{"formula": "BiGaMg", "sg": "F-43m", "xc": "r2SCAN+rVV10", "Ga 4s orbital occupancy per atom": 1.8, "occupied Ga 4s band center relative to the valence band maximum [eV]": -5.23, "Ga 4p orbital occupancy per atom": 1.9, "Bi 6s orbital occupancy per atom": 1.8, "occupied Bi 6s band center relative to the valence band maximum [eV]": -10.80, "Bi 6p orbital occupancy per atom": 3.8}
{"formula": "ZnSnB2O6", "sg": "R-3", "xc": "r2SCAN shifted to the HSE06 gap", "direct absorption onset at α = 1 μm⁻¹ [eV]": 5.57, "calculated onset–gap separation (E_onset − E_gap) [eV]": 0.43, "direct absorption onset at α = 10 μm⁻¹ [eV]": 6.77, "direct-transition absorption coefficient α(589 nm) [per μm]": 0.00, "photovoltaic efficiency limit of a 0.5 μm film from direct optical transitions [%]": 0.0}